When the aqueous GeH3-H + HF2⁻ reaction (Ge-H bond broken) (3 further explicit waters, etchant at 1 mol/L, direct path with no adduct) is calculated with r2SCAN-D4/SMD//B3LYP-D4 (remark: this method missed its lab check; ωB97M-V's barriers for Ge and SiGe are far above those from measured etch rates), the free energy of activation ΔG_act (25 °C, max. rise from reactants or any prior minimum) is 115.2 kJ/mol and the log10 of the Eyring rate constant per bond (s⁻¹) at 25 °C and 1 M etchant is -7.4.

We ran r2SCAN-D4/SMD//B3LYP-D4 on the Si–Si oxidation reaction between the HO2⁻ anion and the SiH2(OH)–Si(SiH3)3 molecular cluster model of silicon in water (3 further explicit waters, etchant at 1 mol/L, multistep oxidation) (remark: this method missed its lab check) and found that its free energy of activation ΔG_act (25 °C, max. rise from reactants or any prior minimum) is 39.1 kJ/mol and its log10 of the Eyring rate constant per bond (s⁻¹) at 25 °C and 1 M etchant is 5.9.

We ran PBE0-D3(BJ)/SMD//B3LYP-D4 on the cleavage of the Si–O bond in the borosilicate glass model cluster SiF3–OB(OH)2 by aqueous HF in the presence of H3O⁺ (3 further explicit waters, etchant at 1 mol/L, its parts already together, associative path) (remark: this method missed its lab check) and found that its free energy of activation ΔG_act (25 °C, max. rise from reactants or any prior minimum) is 50.7 kJ/mol and its common logarithm of the transition-state theory (TST) rate per bond per second with 1 molar pre-associated etchant at 25 °C is 3.9.

We ran PBE0-D3(BJ)/SMD//B3LYP-D4 on the tin silicate model compound Si(OH)3-OSn(OH)3 undergoing Si–O cleavage by OH⁻ in aqueous medium (3 further explicit waters, etchant at 1 mol/L, an alternative to the lowest path found, associative path) (remark: this method missed its lab check; the metal has fewer neighbors than in many solids, so may react far more easily than its film; the metal may hold too few waters; forms with a further bridge, which can be much lower, were left out) and found that its free energy of activation ΔG_act (25 °C, max. rise from reactants or any prior minimum) is 104.0 kJ/mol.

When the aqueous In(OH)2(H2O)-SbH2 + OH⁻ reaction (In–Sb cleavage, InSb cluster model) (3 further explicit waters, etchant at 1 mol/L, hydrolysis) is calculated with LC-ωPBE-D3(BJ)/SMD//B3LYP-D4 (remark: this method missed its lab check; the metal has fewer neighbors than in many solids, so may react far more easily than its film; the metal may hold too few waters; ωB97M-V's barriers on metals are below measured ones), the free energy of activation ΔG_act (25 °C, max. rise from reactants or any prior minimum) is 120.9 kJ/mol and the log10 of the Eyring rate constant per bond (s⁻¹) at 25 °C and 1 M etchant is -8.4.

When Si–N bond cleavage in the silicon oxynitride cluster model Si(OSiH3)2(OH)-NHSiH3 by HF together with H3O⁺ in aqueous solution (3 further explicit waters, etchant at 1 mol/L, its parts already together, associative path) is calculated with r2SCAN-D4/SMD//B3LYP-D4 (remark: this method missed its lab check; ωB97M-V's Si-N barriers are far below those from measured etch rates), the free energy of activation ΔG_act (25 °C, max. rise from reactants or any prior minimum) is 29.6 kJ/mol and the common logarithm of the transition-state theory (TST) rate per bond per second with 1 molar pre-associated etchant at 25 °C is 7.6.

We ran LC-ωPBE-D3(BJ)/SMD//B3LYP-D4 on HO2⁻-mediated Ge–Ge bond oxidation of the Ge model cluster Ge(GeH3)3–GeH3 in water (3 further explicit waters, etchant at 1 mol/L, multistep oxidation) (remark: this method missed its lab check; ωB97M-V's barriers for Ge and SiGe are far above those from measured etch rates) and found that its free energy of activation ΔG_act (25 °C, max. rise from reactants or any prior minimum) is 148.0 kJ/mol and its log10 of the Eyring rate constant per bond (s⁻¹) at 25 °C and 1 M etchant is -13.1.

When the solution-phase oxidation by ClO⁻ of the Ge–Si linkage in GeH2(SiH3)–SiH3 (a cluster mimicking SiGe, with water as solvent) (3 further explicit waters, etchant at 1 mol/L, one-step oxidation) is calculated with LC-ωPBE-D3(BJ)/SMD//B3LYP-D4 (remark: this method missed its lab check; ωB97M-V's barriers for Ge and SiGe are far above those from measured etch rates), the free energy of activation ΔG_act (25 °C, max. rise from reactants or any prior minimum) is 78.6 kJ/mol and the log10 of the Eyring rate constant per bond (s⁻¹) at 25 °C and 1 M etchant is -1.0.